DFT results

## MnF2 (Fm-3m)
r2SCAN+U results
gain of the lowest order found, collinear or not, over the try's own: 0.0 meV per magnetic atom
gain of a non-collinear order with the crystal held: 0.0 meV per magnetic atom
gain of a non-collinear order over the lowest collinear one: 0.0 meV per magnetic atom
gain of a non-coplanar order over the lowest flat or collinear one: 0.0 meV per magnetic atom
lead of the lowest order, collinear or not, over parallel spins: 7 meV per magnetic atom
magnetisation with spins free to turn: 0.00 T

## Ag3FeSc3RhO9 (P3m1)
r2SCAN+U results
gain of the lowest order found, collinear or not, over the try's own: 20.8 meV per magnetic atom
gain of a non-collinear order with the crystal held: 23.8 meV per magnetic atom
angle between the nearest spins that lie on no one line: 120 °
gain of a non-collinear order over the lowest collinear one: 20.8 meV per magnetic atom
gain of a non-coplanar order over the lowest flat or collinear one: 0.0 meV per magnetic atom
lead of the lowest order, collinear or not, over parallel spins: 292 meV per magnetic atom